First-principles data

| Compound | Case | Theory | Remark | Result |
|---|---|---|---|---|
| InGaZnO4 quenched into the amorphous state at 3 K ps⁻¹ | O atom (neighbours Zn at 2.04 Å (which has 4 O), Zn at 2.07 Å (5 O), In at 2.13 Å (5 O), In at 2.13 Å (6 O); 2.55 Å from the defect) at interstitial H (charge 0; as H on metal; nearest metals Zn at 1.7 Å, In at 2.4 Å, Ga at 2.5 Å, Ga at 2.6 Å and In at 3.0 Å) | HSE06 on r²SCAN geometries | a learned potential made the glass; this form is never the stable one in HSE06 | s-channel spin population in the atom's projector augmented-wave sphere 0.002 electrons; α minus β p-electron population in the atom's PAW sphere 0.044 electrons |
| amorphous phase of In-Ga-Zn-O with 1:1:2 cation stoichiometry | H atom (neighbours Zn at 1.67 Å (which has 4 O), In at 2.19 Å (5 O); nearest O at 2.17 and 2.40 Å) with the most spin in its sphere at interstitial H (charge 0; as H on metal; nearest metals Zn at 1.7 Å, In at 2.2 Å, Zn at 2.4 Å, Zn at 2.6 Å and Zn at 3.2 Å) | LAK on r²SCAN geometries | a learned potential made the glass; the structure isn't a minimum in HSE06; this form is never the stable one in HSE06 | s-channel spin population in the atom's projector augmented-wave sphere 0.186 electrons |
| amorphous phase of In-Ga-Zn-O with 1:3:6 cation stoichiometry | O atom (neighbours Ga at 1.84 Å (which has 3 O), Ga at 1.93 Å (5 O), In at 2.14 Å (5 O); 5.65 Å from the defect) at an O vacancy holding one H (charge 0; as H on metal; the missing O was bonded to 1 Ga and 3 Zn; nearest metals Ga at 1.8 Å, Zn at 2.0 Å, Zn at 2.0 Å, Zn at 2.6 Å and In at 3.3 Å) | r²SCAN | a learned potential made the glass; this form is never the stable one in HSE06 | s-channel spin population in the atom's projector augmented-wave sphere 0.006 electrons; α minus β p-electron population in the atom's PAW sphere 0.078 electrons |
| amorphous oxide of Ga and Zn in the atomic ratio 1:1 | O atom (neighbours Ga at 1.81 Å (which has 4 O), Ga at 1.84 Å (3 O), Zn at 2.03 Å (5 O); 3.06 Å from the defect) at an O vacancy holding one H (charge 0; as H on metal; the missing O was bonded to 2 Ga and 1 Zn; nearest metals Ga at 1.8 Å, Ga at 2.0 Å, Zn at 2.4 Å, Ga at 3.6 Å and Ga at 3.7 Å) | r²SCAN | a learned potential made the glass; this form is never the stable one in HSE06 | s-channel spin population in the atom's projector augmented-wave sphere 0.005 electrons; α minus β p-electron population in the atom's PAW sphere 0.056 electrons |
| amorphous phase of In-Ga-Zn-O with 1:4:1 cation stoichiometry | Ga atom (neighbours O at 1.83, 1.83, 1.84 and 1.87 Å; nearest metal Ga at 3.00 Å; 4.42 Å from the defect) at an O vacancy (charge +1; the missing O was bonded to 1 In and 2 Ga; nearest metals In at 1.2 Å, Ga at 2.6 Å, Ga at 3.1 Å, Ga at 3.3 Å and Zn at 3.4 Å) | LAK on r²SCAN geometries | a learned potential made the glass; this form is never the stable one in HSE06 | s-channel spin population in the atom's projector augmented-wave sphere 0.001 electrons; α minus β p-electron population in the atom's PAW sphere 0.001 electrons; nd↑ − nd↓ in the atom's PAW sphere 0.000 electrons |
| amorphous oxide of In and Ga in the atomic ratio 1:5 | O atom (neighbours Ga at 1.89 Å (which has 3 O), Ga at 1.92 Å (4 O), In at 2.24 Å (6 O); 2.03 Å from the defect) at an O vacancy holding one H (charge 0; as H on metal; the missing O was bonded to 3 Ga; nearest metals Ga at 1.6 Å, Ga at 1.9 Å, Ga at 2.3 Å, Ga at 3.4 Å and Ga at 3.6 Å) | HSE06 on r²SCAN geometries | a learned potential made the glass; this form is never the stable one in HSE06 | s-channel spin population in the atom's projector augmented-wave sphere 0.007 electrons; α minus β p-electron population in the atom's PAW sphere 0.066 electrons |
| amorphous Ga-Zn oxide (Ga:Zn = 5:1) | Ga atom (neighbours O at 1.82, 1.91 and 1.96 Å; nearest metal Ga at 3.10 Å; 2.02 Å from the defect) with the most spin in its sphere at an O vacancy holding one H (charge 0; as H on metal; the missing O was bonded to 3 Ga; nearest metals Ga at 1.8 Å, Ga at 2.0 Å, Ga at 2.1 Å, Ga at 3.2 Å and Ga at 3.4 Å) | HSE06 on r²SCAN geometries | a learned potential made the glass; it may ionize in a larger cell; this form is never the stable one in HSE06 | s-channel spin population in the atom's projector augmented-wave sphere 0.239 electrons; α minus β p-electron population in the atom's PAW sphere 0.117 electrons; nd↑ − nd↓ in the atom's PAW sphere -0.001 electrons |
| amorphous oxide of Ga and Zn in the atomic ratio 1:2 | O atom (neighbours Zn at 1.97 Å (which has 4 O), Zn at 2.03 Å (4 O), Zn at 2.04 Å (4 O), Zn at 2.14 Å (4 O); H at 2.28 Å; 2.28 Å from the defect) with the most spin in its sphere at interstitial H (charge 0; as H on metal; nearest metals Zn at 1.7 Å, Zn at 1.8 Å, Zn at 1.9 Å, Zn at 2.8 Å and Zn at 3.5 Å) | r²SCAN | a learned potential made the glass; the structure isn't a minimum in HSE06; this form is never the stable one in HSE06 | s-channel spin population in the atom's projector augmented-wave sphere 0.007 electrons; α minus β p-electron population in the atom's PAW sphere 0.188 electrons |
| amorphous phase of In-Ga-Zn-O with 1:3:2 cation stoichiometry | Ga atom (neighbours O at 1.83, 1.85, 1.86 and 1.92 Å; nearest metal Zn at 3.08 Å; 4.72 Å from the defect) at an O vacancy (charge +1; the missing O was bonded to 2 In and 1 Ga; nearest metals In at 1.6 Å, In at 2.3 Å, Ga at 2.8 Å, Zn at 3.3 Å and Ga at 3.4 Å) | HSE06 on r²SCAN geometries | a learned potential made the glass; this form is never the stable one in HSE06 | s-channel spin population in the atom's projector augmented-wave sphere 0.002 electrons; α minus β p-electron population in the atom's PAW sphere 0.002 electrons; nd↑ − nd↓ in the atom's PAW sphere 0.001 electrons |
| amorphous oxide of Ga and Zn in the atomic ratio 1:5 | Zn atom (neighbours O at 1.92, 1.96 and 1.98 Å; nearest metal Zn at 2.64 Å; 2.08 Å from the defect) at an O vacancy (charge +1; the missing O was bonded to 4 Zn; nearest metals Zn at 1.7 Å, Zn at 1.9 Å, Zn at 2.1 Å, Zn at 2.5 Å and Zn at 3.4 Å) | LAK on r²SCAN geometries | a learned potential made the glass; this form is never the stable one in HSE06 | s-channel spin population in the atom's projector augmented-wave sphere 0.028 electrons; α minus β p-electron population in the atom's PAW sphere 0.045 electrons; nd↑ − nd↓ in the atom's PAW sphere 0.010 electrons |